Simulation summary

Within r²SCAN on HSE06 geometries, N on O's site in HfO2 (space group Pca21) (charge +2, spin 1/2, on the O site with 3 Hf at a mean 2.10 Å, about C1 symmetry, nucleus: O with 4 Hf at 2.13 to 2.28 Å, 2.49 Å from the atom with the most spin) (remark: the electron may be partly the host's own) is found to have a C$_{Q}$(¹⁷O) of -1.48 MHz and a net spin within the atom's Voronoi cell of 0.015 electrons.
The Al–H complex ($\mathrm{Al_{Si}}$–$\mathrm{H_{i}}$) in alpha-quartz SiO$_{2}$ (charge +1, spin 1/2, about C1 symmetry, nucleus: O with 2 Si at 1.59 to 1.63 Å, 2.62 Å from the atom with the most spin) was studied in r²SCAN on HSE06 geometries (remark: HSE06, which gave the structure, may spread the hole too far), where its C$_{Q}$(¹⁷O) equals -4.89 MHz and its net spin within the atom's Voronoi cell equals 0.032 electrons.